Q: What does vdW-DF-cx give for KNaCr2Se4 (C2/m) (ferromagnetic (001) planes stacked antiferromagnetically)?
A: The largest spin moment on one atom is 3.104 μB and the energy relative to the ferromagnetic start is 55.45 meV per Cr atom.